DFT results

With rev-vdW-DF2, we obtain for B₆N₅P [Cm, No. 8] ((001)-plane biaxial strain: +1.6%) a mean in-plane stress, positive in tension of 5.567 GPa.

With PBEsol, we obtain for FePb2TaO6 [Fm-3m] (+2% biaxial strain in the (111) plane, other dimensions held) a mean in-plane stress, positive in tension of 7.305 GPa.

With PBEsol, we obtain for cubic diamond (C) ((001)-plane biaxial strain: +3.6%) a mean in-plane stress, positive in tension of 37.19 GPa.

With PBE+rVV10L, we obtain for 4H-Ge ((0001)-plane biaxial strain: +2.25%) a mean in-plane stress, positive in tension of 2.945 GPa.

With PBEsol, we obtain for HfZrSi₂O₈ [I4̄m2, No. 119] (+4.5% biaxial (001) strain at constant perpendicular cell length) a mean in-plane stress, positive in tension of 15.75 GPa.

Calculations on PdAu₄ [C2/m, No. 12] ((010)-plane biaxial strain: -3%) with PBEsol yield a mean in-plane stress, positive in tension of -3.900 GPa.

With LDA, we obtain for Ge₂Sb₂Se₂Te₃ [Cm, No. 8] ((001)-plane biaxial strain: +4.5%) a mean in-plane stress, positive in tension of 3.884 GPa.

With PBEsol, we obtain for CuInF4 [C2/m] (-2.4% biaxial strain in the (001) plane, other dimensions held) a mean in-plane stress, positive in tension of -2.867 GPa.